| Formula | Symmetry | Method | Theoretical direct QP gap (G₀W₀+SOC) [eV] | Theoretical ΔE$_g$ (direct minus fundamental, SOC-corrected G0W0) [eV] |
|---|---|---|---|---|
| Cs$_{10}$Si$_4$Te$_3$ | P$\bar{4}$2m | G₀W₀@r2SCAN (with r2SCAN's spin-orbit coupling added) | 2.37 | 0.04 |